First-principles data

At the PET-OMat-S (machine-learned potential) level, CuRu2NbW2 (space group P4mm) shows a volume of 15 Å³ per atom. According to HSE12s, TaTi2Ge3 (space group Pmmm) has a lowest optical phonon at the zone centre (negative if imaginary) of -102.1 cm⁻¹. According to TASK, BeCaPH (space group P3m1) has an electron effective mass of 0.51 electron masses. According to DFT-PBEsol, Cs2SiClBr5 (space group I4mm) has a static dielectric constant of 6.